| crystal | case | functional | remark | E_form [eV per atom] |
|---|---|---|---|---|
| 2H beta-GaSe | 2D sheet, layer count 1 | DFT (LDA) | doubtful: it includes the strain energy of another functional's geometry | -0.50 |
| L10 NiFe | - | r2SCAN+rVV10 | doubtful: it includes the strain energy of another functional's geometry | -0.10 |